Computed values

## SiClF2 adsorbed on Si-terminated tetragonal MoSi2(112)
rev-vdW-DF2 results
remark: some starts fell apart, so it may be short-lived
nearest-neighbor distance from adsorbate Si to surface Si: 2.33 Å
F–Si bond distance in the adsorbate: 1.60 Å
Si–Cl bond distance in the adsorbate: 2.06 Å